Computed values

r²SCAN predicts that the (100) facet of Mn2Co3Al (space group No. 65) has a vacuum work function of 4.5 eV.
r2SCAN+rVV10 gives Mg2Al2S5 (space group No. 164) a bulk elastic modulus of 47 GPa.
r²SCAN gives Ag2CuPSe4 (space group No. 82) an average volume per atom of 23 A^3/atom.
r²SCAN gives Co2MnSn (space group No. 225) a bulk elastic modulus of 173 GPa.